{"formula": "post-reaction complex of the ligand exchange Al(CH3)2Cl + AlH3 → AlH(CH3)Cl + AlH2(CH3) in the gas phase", "case": "S = 0", "xc": "ωB97M-V//ωB97X-D3(BJ)", "remark": "not checked against measurements", "ΔH_298 with respect to the isolated reactants [kJ mol⁻¹]": -125.8}
{"formula": "the reaction Ta(CH3)3* → Ta(CH3)2* + CH3* on Si-terminated TaSi2(10-12)", "xc": "rev-vdW-DF2", "remark": "this method missed its lab check; the surface itself rearranges", "forward barrier E_a,fwd, referenced to the adsorbed reactant [eV]": 0.44}
{"formula": "a shorted capacitor of tetragonal (P4mm) BaTiO3 (001) between VO2-ended SrVO3(001) electrodes", "case": "17 cation planes thick, ending in BaO, cubic perovskite SrVO3 strained to fit the film, abrupt single-domain model", "xc": "RPBE on r²SCAN+rVV10 geometries", "remark": "the same calculation in r2SCAN+rVV10 missed its lab check; carriers spilled into the film in r2SCAN+rVV10, so barriers and fields reflect a pinned band edge, not the interface; includes any change in the interface's bonding", "Φ_n(P away from electrode) − Φ_n(P toward electrode) [eV]": 0.57}
{"formula": "aqueous conversion of [CrCl(H2O)4]⁺ (square pyramidal, quintet) to [CrCl(H2O)3]⁺ (square planar, quintet)", "case": "H₂O(l) used to balance the equation", "xc": "PBE0-D3(BJ)/SMD//B3LYP-D4 with no outer waters", "remark": "not checked against measurements", "standard Gibbs energy change at 25 °C [kJ mol⁻¹]": 8.0}
{"formula": "entrance-channel complex of the gas-phase MoOF4 + HCOOH → MoO(HCOO)F3 + HF protolysis", "case": "S = 0", "xc": "r²SCAN-D4//ωB97X-D3(BJ)", "remark": "not checked against measurements", "ΔH_298 with respect to the isolated reactants [kJ mol⁻¹]": -76.5}
{"formula": "the gas-phase reaction W(C6H6)(CO)3 → W(C6H6)(CO)2 + CO", "xc": "ωB97M-V//PBE0-D3(BJ)", "remark": "this method missed its lab check; a ground state's spin is unsure", "DH_298 (bond dissociation enthalpy) [kJ mol⁻¹]": 238.5, "reaction Gibbs energy, Δ_rG, at T = 298 K and p = 1 bar [kJ mol⁻¹]": 191, "reaction Gibbs energy, Δ_rG, at T = 500 K and p = 1 bar [kJ mol⁻¹]": 158, "reaction Gibbs energy, Δ_rG, at T = 700 K and p = 1 bar [kJ mol⁻¹]": 126}
{"formula": "an adlayer of NH3 on Mo(321)", "case": "1.11 nm² cell", "xc": "harmonic free energies on r²SCAN+rVV10//rev-vdW-DF2", "remark": "rough, and ignores reactions", "θ_eq(200 °C, 10 Pa NH3) [per nm²]": 0.9, "θ_eq(300 °C, 10 Pa NH3) [per nm²]": 0.0, "θ_eq(400 °C, 10 Pa NH3) [per nm²]": 0.0}
{"formula": "hydrogen-occupied oxygen vacancy (one H) in a-In-Ga-Zn-O, metal atomic ratio In:Ga:Zn = 1:3:2", "xc": "HSE06", "remark": "a learned potential made the glass; not checked against measurements; the RPA puts such levels lower in energy; some of its traps are shallow in r2SCAN, and may ionise in a larger cell", "site-to-site standard deviation of the +1/-1 thermodynamic transition level [eV]": 0.33, "σ of ε(+1/-1) over sites, after any downhill hop at each charge [eV]": 0.28}
{"formula": "one Mo adatom on free-standing monolayer 1H-MoS2 with three vacant S columns around one ring", "xc": "HSE06+rVV10 on r²SCAN+rVV10 geometries", "remark": "the same calculation in r2SCAN+rVV10 missed its lab check", "−ΔE_ads at the most stable site, relative to the free atom [eV]": 5.24, "transition-state energy for penetration relative to the free atom [eV]": -3.35, "energy at the most stable site relative to an adatom on the pristine sheet [eV]": -4.03, "transition-state energy of through-layer migration, adatom on the pristine layer as reference [eV]": -2.14}
{"formula": "SO3²⁻ in aqueous solution", "case": "singlet; ligand, in any protonation state: sulfite", "xc": "ωB97M-V/SMD//B3LYP-D4 with 12 explicit outer waters", "average total IAO charge on the outer-sphere water molecules [e]": -0.71}
{"formula": "gas-phase ion-pair formation e⁻ + Ir(hfac)(CO)2 → Ir(hfac)(CO)⁻ + CO⁺ + e⁻", "case": "hfac: hexafluoroacetylacetonato", "xc": "r²SCAN-D4//ωB97X-D3(BJ)", "remark": "not checked against measurements", "minimum energy thermochemically required for the reaction at 0 K [eV]": 14.50}
{"formula": "short-circuited Mo(110)/Pca2_1-ZrO2(001)/Mo(110) heterostructure", "case": "8-cation-plane slab, molybdenum in the bcc structure strained in plane to fit the ferroelectric, abrupt interfaces, no domain walls, polarization taken relative to the cubic CaF2-type phase", "xc": "r²SCAN+rVV10", "remark": "not checked against measurements", "normal component of the electric field within the film (negative if directed against the polarisation) [MV/cm]": -1.1}
{"formula": "La2TeI2", "sg": "#166", "case": "r²SCAN geometry", "xc": "HSE06", "remark": "without dispersion, so weakly bound layers or chains may lie too far apart", "ballistic conductance per unit area across the (0001) plane [×10¹⁵ S/m²]": 0.0129, "ballistic conductance per unit area across the (10-10) plane [×10¹⁵ S/m²]": 0.252, "ballistic conductance per unit area across the (11-20) plane [×10¹⁵ S/m²]": 0.249, "ballistic conductance per unit area across the (10-11) plane [×10¹⁵ S/m²]": 0.250}
{"formula": "amorphous InGaZnO4 cooled from the melt at 270 K/ps", "case": "Zn atom (bonded to 4 O; 3.05 Å from the defect) at an O vacancy (charge +2; the missing O was bonded to 2 In and 1 Zn; nearest metals Zn at 2.0 Å, In at 2.5 Å, In at 2.6 Å, Zn at 2.8 Å and Zn at 3.0 Å)", "xc": "HSE06 on r²SCAN geometries", "remark": "such values missed their lab check; a learned potential made the glass; includes a lasting rearrangement of the glass; the sign means little, as η is near 1", "⁶⁷Zn NMR quadrupolar coupling parameter C_Q [MHz]": -23.3}
{"formula": "amorphous HfO2 with 6.7 OH per nm²", "case": "intact adsorbed H2O2, coverage 0.84 per nm²", "xc": "r²SCAN on r²SCAN+rVV10 geometries", "remark": "one small patch, and a learned potential made the glass", "vacuum level (VL) shift due to the adsorbate, referenced to the adsorbate-free surface [eV]": 0.09}
{"formula": "hydrolytic cleavage of the Si-Si bond of SiH2F-SiH3 in liquid water (cluster model for Si)", "case": "pure water, 3 explicit water molecules added, via the associative pathway", "xc": "ωB97M-V/SMD//B3LYP-D4", "remark": "this method missed its lab check; the vibrations don't confirm a saddle", "E_elec of the Si–Si cleavage transition state TS2 relative to the sum of the isolated reactant energies [kJ mol⁻¹]": 53.8}
{"formula": "Si2N2O", "sg": "Cmc21", "case": "N on O's site next to a vacancy of O, charge -1, Cs symmetry, local vibrational mode: the 2nd highest of 2, in a phonon gap", "xc": "RPBE at r²SCAN's lattice", "remark": "its lab check passed, but had no case like this; the structure may be metastable in r2SCAN; may lie within the host's longitudinal optical band", "harmonic wavenumber ν̃ [cm^-1]": 787}
{"formula": "HZO", "sg": "#7", "case": "missing zirconium atom, polar orthorhombic phase, Hf and Zr in alternate (001) planes, charge -1, spin 1/2, about C1 symmetry, nucleus: O with 2 Hf at 2.15 to 2.22 Å and 2 Zr at 2.16 to 2.32 Å, 2.48 Å from the atom with the most spin", "xc": "r²SCAN on HSE06 geometries", "remark": "the state is in doubt", "¹⁷O quadrupolar coupling constant C_Q [MHz]": -1.07, "Voronoi atomic spin population ρ [electrons]": 0.026}
{"formula": "gas-phase reaction Si(iBu)F3 → SiF3 + iBu", "xc": "PBE0-D3(BJ)", "DH_298 (bond dissociation enthalpy) [kJ mol⁻¹]": 395.8, "ΔS(298 K, 1 bar) for the reaction [J/(mol K)]": 187}
{"formula": "intact In–O bond near the amorphous Al2O3/amorphous InGaZnO4 interface", "case": "3.3 Å into the amorphous InGaZnO4 from interface 2, total charge 0, reaction: In-O + H2O → In-OH + H-O", "xc": "HISS", "remark": "one path at one site in one model; may include a change elsewhere in the stack; the products have a lower arrangement; not checked against measurements", "energy of the reaction-path end point relative to the neutral site and H2O at infinite separation [eV]": 0.27}
{"formula": "diamond cubic silicon", "case": "zinc-vacancy complex, -2 charge state, spin-1, near-C_3v symmetry", "xc": "DD-PBE0 on HSE06 geometries", "integrated spin density summed over all Si sites [electrons]": 1.98, "integrated spin density summed over all Zn sites [electrons]": 0.02}
{"formula": "the reaction Mo(N(CH3)2)* + H* → Mo* + HN(CH3)2* on Si-terminated Mo3Si(110)", "xc": "r²SCAN+rVV10//rev-vdW-DF2", "remark": "this method puts whole depositions too far uphill", "reaction energy E_rxn, non-interacting separate adsorbates [eV]": 0.25}
{"formula": "Al substituting for Co at the coincidence interface of Si-terminated CoSi2(111) with Ta-terminated WC-type TaN(0001)", "case": "one solute atom per 0.86 nm², matched at 7:12 surface cells, rotated by 10.9°, TaN strained by -2.2% and -2.2%", "xc": "PBEsol", "remark": "not checked against measurements; an idealized interface, with no sites tried inside the TaN", "ΔE_seg for the lowest-energy segregation site, bulk CoSi2 substitutional reference (negative = attractive) [eV]": -1.13}
{"formula": "3-atom molybdenum cluster supported on β-Si3N4(10-10) bearing 4.5 NH2 and 4.5 NH per square nanometre", "case": "putative global minimum, unreacted with the surface", "xc": "rev-vdW-DF2", "remark": "the same calculation in r2SCAN+rVV10 missed its lab check; may include a change of the surface itself; rests on an intact structure that is metastable against reacting with the surface; the program warned about an electronic state", "island binding energy per atom with respect to well-separated adatoms (> 0 if bound) [eV]": 2.60, "detachment energy of one atom to an isolated adatom [eV]": 3.10, "energy per atom relative to the bulk metal [eV]": 3.43, "cluster binding energy per atom with respect to atoms in vacuum (> 0 if bound) [eV]": 3.33}